Calculated properties

Calculations on monoclinic MoSTe [Cm, #8] (+1.5% [010] uniaxial strain) with r²SCAN+D3(BJ) yield a cell volume per atom of 22.2 Å3/atom.
With revTPSS, we obtain for tetragonal Rh2RuHfB [P4/mmm, #123] a cell volume per atom of 13.6 Å3/atom.
With AM05, we obtain for orthorhombic CoIrRuW [Pmmm, #47] a density of states within about 0.2 eV of the Fermi energy of 0.519 states/eV per atom and an average band velocity magnitude at E_F of 4.781 10⁵ m/s.
With PET-OMAD-S+D3(BJ) (machine-learned potential), we obtain for rhombohedral AuAg3S2 [R32, #155] (remark: without LO-TO splitting) a maximum zone-center phonon frequency (no LO-TO splitting) of 346 cm⁻¹.
With r2SCAN, we obtain for AuIn2 [Fm-3m] (-0.75% uniaxial strain along [110]) (remark: without LO-TO splitting) a maximum zone-center phonon frequency (no LO-TO splitting) of 119 cm⁻¹.
Calculations on Zr4TaAl [Amm2] with PBEsol (remark: doubtful: the cell and its end members may not have kept one structure) yield a ΔH_mix relative to Ta5Al (Cmmm) and Zr5Al (Cmmm) of 51.74 meV atom⁻¹.
With r2SCAN, we obtain for MgLaZn2In [I-4m2] a unit cell dimension a of 4.432 angstrom, a cell length c of 11.45 angstrom, a crystal density of 6.037 g/cm3 and a mean nearest-neighbour (NN) spacing of 2.751 angstrom.
With r2SCAN, we obtain for orthorhombic VWNbC3 [Amm2, #38] a crystal density of 9.652 g/cm3, a mean nearest-neighbour (NN) spacing of 2.176 angstrom, a unit cell dimension a of 2.798 angstrom, a b of 2.935 angstrom, a cell length c of 15.24 angstrom and a mean bond length between the V site and its 6 nearest neighbours of 2.160 angstrom.